Simulation summary

Compound & Symmetry & Theory & Result \\
\hline
MnZr(AsO4)2 & I-4m2 & r2SCAN+U & bulk modulus B_0 160 GPa \\
Hf2Ti3N4 & P-3m1 & DFT (r2SCAN) & intraband plasma frequency 4.05 eV; rms Fermi velocity ⟨v_F²⟩^(1/2) 4.42 ×10⁵ m/s; interconnect figure of merit ρλ 13.9 ×10⁻¹⁶ Ω m²; ω_p,min 3.82 eV; largest principal plasma frequency 4.47 eV; resistivity–mean free path product along the best axis 11.5 ×10⁻¹⁶ Ω m² \\